Computed values

compound  system  theory  remark  s-projected atomic spin population (PAW sphere) [electrons]  p-projected spin density integrated over the atomic PAW sphere [electrons]  d-projected spin population within the atomic PAW sphere [electrons]
amorphous InGaZnO$_{4}$ quenched at 3 K/ps  Zn atom (neighbours O at 1.94, 1.98 and 2.02 Å; nearest metal Ga at 2.84 Å; 2.06 Å from the defect) at an O vacancy holding one H (charge 0; as H on metal; the missing O was bonded to 1 In, 1 Ga and 2 Zn; nearest metals Ga at 1.8 Å, Zn at 2.1 Å, In at 2.4 Å, Zn at 2.5 Å and Ga at 3.5 Å)  LAK on r2SCAN geometries  a learned potential made the glass; it may ionize in a larger cell; this form is never the stable one in HSE06  0.047  0.050  0.009